Computed values

Q: What does r²SCAN give for Ba2TiPbO6 (space group P4/mmm)?
A: The E_form is -2.7 eV atom⁻¹.

Task: estimate the PBEsol+D3(BJ) result for Li2AgCd (space group F-43m).
Answer: E_form -0.2 eV atom⁻¹

Q: What does DFT-LDA give for CoPtSi2 (space group P2_1)?
A: The E_form is -0.5 eV atom⁻¹.

Task: estimate the DFT-LDA result for Cs4TlVP4 (space group I222).
Answer: E_form -0.4 eV atom⁻¹

Task: estimate the GGA-PBE result for ordered Ga0.5Al0.5Sb0.25As0.75 (space group P-4m2).
Answer: E_form -0.3 eV atom⁻¹

Q: What does DFT-LDA give for Mn6InSb (space group P-6m2) (ferromagnetic) (remark: doubtful: it includes the strain energy of another functional's geometry)?
A: The E_form is 0.3 eV atom⁻¹.

Q: What does GGA-PBEsol give for VMoB4 (space group Pmmm)?
A: The E_form is -0.6 eV atom⁻¹.

Task: estimate the PET-MAD-S 1.6 (machine-learned potential) result for PbSe (space group Cmcm) (remark: doubtful: it includes the strain energy of another functional's geometry).
Answer: E_form -0.6 eV atom⁻¹
Experiment gives PbSe (cubic, Fm-3m) a formation enthalpy of -103 kJ/mol, or -0.534 eV/atom.

Task: estimate the GGA-PBEsol result for Ge2C (space group Fd-3m) (remark: doubtful: it includes the strain energy of another functional's geometry).
Answer: E_form 0.8 eV atom⁻¹

Q: What does revTPSS give for Ru2CoNiSi8 (space group Cm) (remark: doubtful: it includes the strain energy of another functional's geometry)?
A: The E_form is -0.5 eV atom⁻¹.

Q: What does PBE+D3(BJ) give for ordered W0.25Mo0.75S1.5Se0.5 (space group Cm)?
A: The E_form is -0.9 eV atom⁻¹.

Q: What does DFT-LDA give for HfMoN2 (space group P-3m1)?
A: The E_form is -1.3 eV atom⁻¹.

Task: estimate the GGA-PBE result for HfTiSi2 (space group Cmmm).
Answer: E_form -0.5 eV atom⁻¹

Q: What does GGA-PBEsol give for KLaHfO4 (space group P4/nmm)?
A: The E_form is -3.1 eV atom⁻¹.

Q: What does RPBE give for Na2AgBiSb2 (space group P-4m2)?
A: The E_form is -0.2 eV atom⁻¹.

Q: What does GGA-PBE give for beta-quartz GeO2?
A: The E_form is -1.6 eV atom⁻¹.
Experiment gives GeO2 (amorphous) a formation enthalpy of -128.3 kcal/mol, or -1.855 eV/atom (298 K, glass).

Q: What does GGA-PBE give for NbC (space group P6_3/mmc)?
A: The E_form is -0.5 eV atom⁻¹.
As measured, NbC (cubic, Fm-3m) has a formation enthalpy of -138.1 kJ/mol (298 K).

Q: What does PET-MAD-S 1.6 (machine-learned potential) give for ThCu2Sn2 (space group P4/nmm)?
A: The E_form is -0.4 eV atom⁻¹.

Q: What does r²SCAN give for RhCuAl2 (space group P4/mmm)?
A: The E_form is -0.7 eV atom⁻¹.

Task: estimate the MACE-MPA-0+D3(BJ) (machine-learned potential) result for CdSn5O6 (space group Cm).
Answer: E_form -1.4 eV atom⁻¹

Task: estimate the PET-OMAD-S+D3(BJ) (machine-learned potential) result for In5BP2As4 (space group P1).
Answer: E_form 0.0 eV atom⁻¹

Q: What does DFT-LDA give for NiNbS4 (space group P-6m2) (remark: doubtful: it includes the strain energy of another functional's geometry)?
A: The E_form is -0.8 eV atom⁻¹.

Task: estimate the GGA-PBE result for Na12Hg2CuAgO8 (space group Amm2).
Answer: E_form -1.0 eV atom⁻¹

Task: estimate the DFT-LDA result for Pt8PI (space group P-4) (remark: doubtful: it includes the strain energy of another functional's geometry).
Answer: E_form 0.1 eV atom⁻¹